Task: estimate the optB88-vdW result for Sn4As3S [Cmmm].
Answer: computed band gap E_g 0.0 eV

Q: What does DFT (LDA) give for the (110) surface of WPt2Cu [P4/mmm] (film thickness 7.8 Å) (remark: doubtful: it includes the strain energy of another functional's geometry)?
A: The surface formation energy is 2.9 J/m^2.